First-principles data

Formula & Symmetry & Functional & Result \\
\hline
Ca3Pt2Sn4 & C2/m & r²SCAN & states at Fermi level with spin-orbit coupling 0.39 per eV per atom \\
Gd3PuB24 & P4/mmm & r²SCAN & states at Fermi level with spin-orbit coupling 0.21 per eV per atom \\
ordered VW0.25Mo0.75 & Pmmm & r²SCAN & states at Fermi level with spin-orbit coupling 0.65 per eV per atom \\
Gd3Mg3TlIn2 & P-62m & r²SCAN & states at Fermi level with spin-orbit coupling 0.13 per eV per atom \\
Ag3Ga3Sn & P63/mmc & r²SCAN & states at Fermi level with spin-orbit coupling 0.42 per eV per atom \\
Ti6Sb2P & P-62m & r²SCAN & states at Fermi level with spin-orbit coupling 0.90 per eV per atom \\
Ti2Pd2Au3 & C2/m & r²SCAN & states at Fermi level with spin-orbit coupling 0.53 per eV per atom \\
CaHf8S16 & P-3m1 & r2SCAN+rVV10 & states at Fermi level with spin-orbit coupling 0.34 per eV per atom; cohesive energy with spin-orbit coupling 5.92 eV/atom \\
Ca2Pt4InGa3 & P-4m2 & r²SCAN & states at Fermi level with spin-orbit coupling 0.41 per eV per atom \\
Sm3Os4Ge13 & Pm-3n & r²SCAN & states at Fermi level with spin-orbit coupling 0.43 per eV per atom \\
MgAg2Au2Ga & Pmc21 & r²SCAN & states at Fermi level with spin-orbit coupling 0.27 per eV per atom \\
ThCr2Ge2 & I4/mmm & r²SCAN & states at Fermi level with spin-orbit coupling 0.32 per eV per atom \\